Calculated properties

Q: What does PBEsol give for wurtzite CdSe (biaxially strained by -0.8% in the (0001) plane) (remark: without LO-TO splitting)?
A: The top optical phonon is 186 cm-1.

Task: estimate the PBEsol result for TiO2 in P3221 (remark: without LO-TO splitting).
Answer: top optical phonon 975 cm-1
In experiments on TiO2 (rutile, P42/mnm), the highest zone-centre phonon is 826 cm⁻¹ (Raman-active B2g mode).